{"formula": "pristine W(110)", "case": "reaction MoOCl4 → MoOCl3* + Cl* at a full inhibitor layer of acetylacetone (enol) (bound by Hacac → C5H7O2* + ½ H2; 2.7 per nm²), less one molecule per cell,, 1.48 nm² supercell, gas pressure 10 Pa", "xc": "transition-state theory on r²SCAN+rVV10", "remark": "not checked against measurements; other bonds change too; the product can fall back, so it assumes a further step that takes 1 s; with estimated vibrations", "log10 of the net rate per site in s⁻¹ at 250 °C, for this reaction in the absence of competing ones": 1.6, "log10 of the net rate per site in s⁻¹ at 400 °C, for this reaction in the absence of competing ones": 1.2, "log10 of the net rate per site in s⁻¹ at 550 °C, for this reaction in the absence of competing ones": 1.0}